{"compound": "Nb adatom on a free-standing h-BN monolayer with a 21.8° 5-7 grain boundary with B-B bonds", "system": "adsorption from the upper side, 96 sheet atoms per supercell", "method": "HSE06+rVV10 on r2SCAN+rVV10 geometries", "remark": "the cell has a second, opposite boundary", "highest filled level relative to the vacuum (on the atom's side) [eV]": -3.92, "lowest empty level relative to the vacuum (on the atom's side) [eV]": -2.30}